Calculated properties

## hexagonal Ti-Pd-Sn compound Ti₆PdSn₂ (P6̄2m)
DFT-PBEsol results
energy of formation: -0.36 eV per atom

## hexagonal rhodium nickel phosphide (RhNiP) (P6̄2m)
DFT-r2SCAN results
energy of formation: -0.64 eV per atom

## monoclinic HfNbSi₂CGe₃ (Cm)
DFT (LDA) results
remark: doubtful: it includes the strain energy of another functional's geometry
energy of formation: 0.07 eV per atom

## orthorhombic Nb-Pt compound NbPt₂ (Immm)
rev-vdW-DF2 results
energy of formation: -0.73 eV per atom

## tetragonal Ru-Ni compound Ru₂Ni (I4/mmm)
r²SCAN+rVV10 results
energy of formation: 0.16 eV per atom

## tetragonal Na₆S₂Se (I4/mmm)
DFT-HSE06 results
energy of formation: -1.17 eV per atom

## orthorhombic Ta-W-Ti compound TaW₄Ti (Cmm2)
DFT-HSE06 results
remark: doubtful: it includes the strain energy of another functional's geometry
energy of formation: 0.02 eV per atom

## orthorhombic cobalt hafnium zirconium silicide (Co₄HfZrSi₄) (Cmmm)
DFT-HSE06 results
energy of formation: -0.65 eV per atom

## monoclinic barium strontium calcium oxide (BaSr₃CaO₅) (Cm)
DFT-PBEsol results
energy of formation: -2.78 eV per atom

## trigonal MgCd₃STe₃ (P3m1)
DFT-PBEsol results
energy of formation: -0.57 eV per atom

## CsKLi2Te2 (P4mm)
DFT-r2SCAN results
energy of formation: -1.26 eV per atom

## TiWMo2Si8 (Pmmm)
DFT-PBEsol results
energy of formation: -0.55 eV per atom